Simulation summary

[ωB97M-V//r2SCAN+rVV10] fluorine-terminated m-HfO2(-111) with a F surface density of 18.3 nm⁻², reaction Hf* + F* + SiBr4(g) → HfBr* + SiFBr3(g) at a top Hf atom (originally bonded to already come out onto the surface, 6.3 Å from its site, and has 6 F), rebuilt surface, 1.31 nm² simulation cell (remark: not checked against measurements; the surface has many rebuilt forms, and lower ones may exist; the surface is metastable, as it has a lower form): reaction energy of ligand uptake = -0.56 eV
[HSE06-D3(BJ)//r2SCAN+rVV10] fluorinated α-Al2O3(0001) with 10.2 F/nm², reaction Al* + F* + Hacac(g) → Al(acac)* + HF(g) at a top Al atom (originally bonded to 3 F and 3 O), rebuilt surface, 1.37 nm² simulation cell (remark: not checked against measurements; the starting site has a lower form; the surface has many rebuilt forms, and lower ones may exist): reaction energy of ligand uptake = -1.71 eV
[RPBE//r2SCAN+rVV10] surface site with coordination number 5 on α-AlF3(01-12), reaction Al* + THF(g) → Al(THF)* at a top Al atom (originally bonded to 5 F), 1.92 nm² slab cell (remark: not checked against measurements): reaction energy of ligand uptake = -0.72 eV